First-principles data

Crystal; Space group; Case; Theory; Mean specific surface energy [J/m^2]; Mean surface stress (fxx + fyy)/2 (tension positive) [N/m]
Ga2Zr3Hf(001) surface; Fmm2; terminated by Hf over 2 Ga and, on the other side, terminated by 2 Zr over Zr; r²SCAN; 2.04; 1.0